Simulation summary

| compound | space group | method | remark | E_f [eV atom⁻¹] | measured |
|---|---|---|---|---|---|
| monoclinic tin zinc oxide Sn2ZnO3 | No. 11 | PBE+D3 | - | -1.1 | - |
| tetragonal LaNi2SiGe | No. 107 | SevenNet-0 (machine-learned potential) | - | -0.8 | - |
| Cu12AlZnBi2 | P-6m2 | SevenNet-l3i5 (machine-learned potential) | - | 0.1 | - |
| cubic Na3Bi | - | DFT-PBE | doubtful: it includes the strain energy of another functional's geometry | -0.4 | Na3Bi (P63/mmc): formation enthalpy = -191 kJ/mol |
| MoPt2 | Immm | optB88-vdW | doubtful: it includes the strain energy of another functional's geometry | -0.4 | - |
| trigonal SnSi2Ge3 | No. 156 | MACE-MPA-0 (machine-learned potential) | - | 0.1 | - |
| orthorhombic scandium tantalum oxide ScTaO4 | No. 36 | revPBE | doubtful: it includes the strain energy of another functional's geometry | -2.9 | - |
| orthorhombic Al3N2P | No. 44 | MACE-MPA-0+D3(BJ) (machine-learned potential) | - | -1.1 | - |
| rhombohedral magnesium gallium oxide MgGa2O4 | No. 160 | WC | doubtful: it includes the strain energy of another functional's geometry | -2.2 | - |
| monoclinic Mg3ZnCd2S3Se3 | No. 8 | PET-MAD-S 1.6 (machine-learned potential) | - | -1.2 | - |
| tetragonal strontium calcium niobium oxide Sr5CaNb2O8 | No. 139 | DFT-r2SCAN | - | -2.4 | - |
| α-Si3N4 | - | PBE+D3(BJ) | doubtful: it includes the strain energy of another functional's geometry | -1.2 | formation enthalpy = -828.9 kJ/mol, or -1.227 eV/atom (α) |
| monoclinic scandium aluminum indium nitride ScAlInN3 | No. 9 | vdW-DF-cx | doubtful: it includes the strain energy of another functional's geometry | -1.3 | - |
| cubic niobium cadmium antimonide Nb2Cd3Sb4 | No. 215 | DFT-r2SCAN | - | 0.2 | - |
| rhombohedral indium aluminum sulfide InAlS3 | No. 155 | DFT (LDA) | - | -1.0 | - |
| Pd4Se4Te3S | P1 | DFT-PBEsol | - | -0.3 | - |